Simulation summary

1. TiGe₂O₆ (C2/c, #15): AFQMC on cohesion (against r2SCAN) auxiliary-field quantum Monte Carlo correction to the cohesive energy -0.04 eV per atom